* reaction Ir(CH2CHCH2)(CO)3(g) + 7/2 H2(g) → Ir(s) + 3 CO(g) + 3 CH4(g): ωB97M-V with measured sublimation enthalpies (remark: this method missed its lab check) Δ_rH(298 K) -2.12 eV
* HfZrO4 in Pc, F on O's site next to Sr on Hf's site, polar orthorhombic phase, Hf and Zr in alternate (001) planes, charge -1, on the O site with 2 Hf at 2.04 to 2.13 Å and 1 Zr at 2.17 Å, atom: Sr with 1 F at 2.26 Å and 7 O at 2.31 to 3.08 Å, part of the defect: r2SCAN ΔSCF (remark: such values missed their lab check, which had only other elements) Sr 3d core-level binding energy shift relative to substitutional Sr on the Hf site in charge state -2 0.43 eV, Sr 3d initial-state CLS vs. Sr_Hf (q = -2) 0.38 eV, Sr 3d XPS shift due to final-state effects (referenced to strontium substituting for hafnium in the -2 charge state) 0.05 eV
* Al3Ni2 in No. 164, yttrium diffusion by exchange with a vacancy, substitutional on the Al site, paired with V_Al: PBEsol on r2SCAN geometries (remark: the same calculation in r2SCAN missed its lab check) activation energy of diffusion at a fixed vacancy concentration 0.38 eV
* single Mn atom adsorbed at a close-packed step of Rh(100): RPBE relative energy of the lower-edge step site (terrace = 0) -0.360 eV
* amorphous In-Ga-Zn oxide (In:Ga:Zn = 1:2:1), 36 Ga atoms, defect-free, quenched sample 7: LAK on r2SCAN geometries (remark: such values missed their lab check; a learned potential made the glass) mean absolute ⁷¹Ga quadrupolar coupling constant C_Q over all sites 15.6 MHz, ⟨abs(C_Q)⟩ of ⁷¹Ga over the 20 sites with 4 Ga–O bonds each 15.1 MHz, ⟨abs(C_Q)⟩ of ⁷¹Ga over the 16 sites with 5 Ga–O bonds each 16.3 MHz
* H2O adsorbed on the Hf/N termination of HfN(100): rev-vdW-DF2 d_min(O–Hf), adsorbate O to surface Hf 2.36 Å, intramolecular O–H bond length of the adsorbed species 0.98 Å
* dinickel silicide in No. 62, antimony diffusion by exchange with a vacancy, starting pair Sb_Ni–V_Ni, lowest pair with Sb at Si's site, cell axes with b < a < c, elemental or spontaneous-vacancy rich limits, no competing compounds: optB86b-vdW on r2SCAN geometries (remark: the same calculation in r2SCAN missed its lab check; an upper bound; diffusion in real samples may be far faster) activation energy of diffusion with equilibrium vacancies, Ni-rich 1.94 eV, activation energy of diffusion with equilibrium vacancies, Si-rich 1.14 eV
* SiCl2CH3(ads) → SiClCH3(ads) + Cl(ads) on C54-TiSi2(131) (Si/Ti termination, a < b < c): harmonic transition-state theory on optB88-vdW//rev-vdW-DF2 (remark: the same calculation in rev-vdW-DF2 missed its lab check on barriers) log10(k_1/s⁻¹), forward step, T = 200 °C 12.5, log10(k_1/s⁻¹), forward step, T = 300 °C 12.6, log10(k_1/s⁻¹), forward step, T = 400 °C 12.6, log10 of the site-normalized backward rate constant in s⁻¹ at unit coverages, 300 °C 8.0
* gaseous Y(NHMe)3, name: tris(methylamido)yttrium: ωB97M-V without VV10//ωB97X-D3(BJ) magnitude of the dipole moment 0.57 D
* interstitial H in amorphous In-W oxide (In:W = 5:1): HISS (remark: a learned potential made the glass; not checked against measurements; single trapped electrons weren't searched, and may be lower in hybrids) between-sample standard deviation of the +1/-1 thermodynamic transition level, with each charge state at its energetically most favorable site and the -1 state restricted to the hydride 0.10 eV, σ[ε(+1/-1)] over samples, each charge at its lowest-energy site 0.16 eV
* amorphous indium-zinc oxide (2:1 In:Zn), O atom (of a hydroxyl; neighbours Zn at 1.96 Å (which has 4 O), In at 2.18 Å (6 O); H at 0.979 Å; 0.98 Å from the defect) at interstitial H (charge +1; as a hydroxyl; nearest metals Zn at 2.4 Å, Zn at 2.5 Å, In at 2.6 Å, Zn at 2.6 Å and Zn at 3.0 Å), broadening width 1 eV, energies corrected to reproduce the experimental peak in ZnO: LAK with a full core hole on r2SCAN geometries (remark: not checked against measurements; a learned potential made the glass) absolute height of the 1st of 2 peaks in the oxygen K-edge absorption spectrum 1.22 Mb, O K-edge XAS intensity at the top of peak 2 of 2 (as a cross section) 1.10 Mb
* MgO in Fm-3m, Li on Mg's site next to Ti on Mg's site, charge 0, spin 1/2, about Cs symmetry, nucleus: O with 1 Ti at 2.09 Å and 5 Mg at 2.12 to 2.13 Å, 2.09 Å from the atom with the most spin, mean of 2 alike: HSE06 isotropic ¹⁷O HFCC 0.90 MHz, electron–nuclear dipolar coupling constant T for ¹⁷O (A∥ = A_iso + 2T) -3.95 MHz, ¹⁷O quadrupolar coupling constant C_Q 0.81 MHz, quadrupolar asymmetry parameter η_Q 0.70, Voronoi spin population of the atom 0.027 electrons, p-projected spin magnetization within the atom's PAW sphere 0.009 electrons
* wurtzite AlN in P63mc, Mg on Al's site next to Zn on Al's site, in its lowest form at each charge: DD-r2SCAN (remark: the spin is unsure; not checked against measurements) (+1/0) charge transition level above the VBM 0.60 eV, dε(+1/0)/dP, referenced to the VBM -4 meV/GPa, ∂(E_CBM − ε(+1/0))/∂P 48 meV/GPa
* system of one B atom and an unsupported 1H-WS2 monolayer with one vacant S site in its upper face: r2SCAN+rVV10 (remark: r2SCAN+rVV10 missed the one such barrier measured; bonds of the sheet break open) ΔE from the free atom to the saddle point for through-sheet diffusion -2.17 eV, transition-state energy for passing through, relative to an adatom on the pristine sheet -0.12 eV
* amorphous In-Ga-Zn oxide (In:Ga:Zn = 2:3:1), O atom (bonded to 2 In and 2 Ga; 3.33 Å from the defect) at an O vacancy with one H 6.0 Å away (charge -1; as H on metal; the missing O was bonded to 1 In and 2 Ga; the metals nearest to the vacant site are In at 2.0 Å, Zn at 2.3 Å, Ga at 2.5 Å, Ga at 3.0 Å and In at 3.1 Å): LAK on r2SCAN geometries (remark: such values missed their lab check; a learned potential made the glass; it may ionize in a larger cell; metals trap two of the electrons, and in HSE06 such forms are almost never as stable as charge +1; the sign means little, as η is near 1) ¹⁷O C_Q -3.09 MHz
* monoclinic zirconia in No. 14, substitutional indium impurity at the zirconium site (In_Zr), charge 0, spin 1/2, about C1 symmetry, nucleus: O with 2 Zr at 2.04 to 2.11 Å and 1 In at 2.10 Å, 2.72 Å from the atom with the most spin: PBEsol on HSE06 geometries (remark: a lower, rearranged state exists) isotropic ¹⁷O HFCC -4.51 MHz, electron–nuclear dipolar coupling constant T for ¹⁷O (A∥ = A_iso + 2T) -5.69 MHz, ¹⁷O quadrupolar coupling constant C_Q -2.37 MHz, Voronoi spin population of the atom 0.035 electrons